We ran r²SCAN on orthorhombic BaGa2Ge2 (Cmcm, no. 63) and found that its cell volume per atom is 24.2 Å^3/atom. We ran PET-OMAD-S (machine-learned potential) on monoclinic KHgS (C2/m, no. 12) (remark: without LO-TO splitting) and found that its highest-frequency Γ mode without LO–TO splitting is 211 cm-1. When a Cu(Mg) center (site 2 of 2) in triclinic Mg2Cd2HgS5 (P1, no. 1) (1 of 6 replaced) is calculated with HSE, the computed largest gap near EF is 1.056 eV, the computed ε(lowest unoccupied) − ε(highest occupied) is 0.862 eV, the net magnetic moment of the simulation cell (spin only) is 1 Bohr magnetons and the maximum site-projected spin moment is 0.532 Bohr magnetons. When orthorhombic Cd3ZnSTe3 (Amm2, no. 38) is calculated with PET-OMat-S+D3(BJ) (machine-learned potential), the formation energy from the elements is -0.38 eV/atom. We ran r²SCAN on the (110) face of tetragonal ordered W0.5Mo0.5Al (P4mm, no. 99) (4.6 Å slab) and found that its specific surface energy is 1.88 J/m². When the (11-20) face of trigonal MgLaNi2P2 (P-3m1, no. 164) (7.9 Å slab) is calculated with HSE, the vacuum work function is 3.63 eV. We ran MACE-MPA-0 (machine-learned potential) on the (010) face of monoclinic Fe2P2O7 (C2/m, no. 12) (4.0 Å slab) and found that its specific surface energy is 1.02 J/m². When hexagonal MoPt3Pd3 (P63/m, no. 176) is calculated with EAM (force field), the lowest Γ-point phonon frequency excluding acoustic modes (imaginary reported as negative) is 67.29 cm-1. When a Ca(Zr) center in orthorhombic ZrO2 (Pca21, no. 29) (Ca doping level: 25%) is calculated with r²SCAN, the computed largest gap near EF is 3.244 eV and the computed ε(lowest unoccupied) − ε(highest occupied) is 0.000 eV. When undoped ZrO2 (phase not stated) is measured, the band gap is 5.8 eV. We ran optB88-vdW on triclinic Hf6Ir5Rh (P-1, no. 2) and found that its average DOS within approximately ±0.4 eV of the Fermi level is 0.471 states/eV per atom. We ran PET-MAD-S 1.6 (machine-learned potential) on monoclinic LaY5As5P (Cm, no. 8) and found that its incompressibility is 73 GPa. When tetragonal TaNb2Ge2 (P4/mbm, no. 127) is calculated with PET-OMAD-S (machine-learned potential), the formation energy from the elements is -0.48 eV/atom. We ran HSE on a Zn(In) center (site 3 of 4) in orthorhombic In4AlP4As (Imm2, no. 44) (1 of 12 replaced) (remark: doubtful: it includes the strain energy of another functional's geometry) and found that its energy of substitution is 1.05 eV. We ran GGA-PBEsol on the (110) face of tetragonal Y2CuGa (P4/mmm, no. 123) (7.3 Å slab) and found that its vacuum work function is 3.45 eV. We ran r²SCAN on a Cu(Ag) center (5-fold site) in tetragonal BaAg3Sn (I4mm, no. 107) (1 of 15 replaced) and found that its energy of substitution is 0.30 eV. We ran r²SCAN on a neutral Ga(Sb) center (site 1 of 3) in triclinic In5GaSb6 (P1, no. 1) (supercell size: 36 atoms) and found that its mean outward relaxation of the nearest neighbours around the defect is -0.188 angstrom and its greatest distance moved by any host atom is 0.213 angstrom.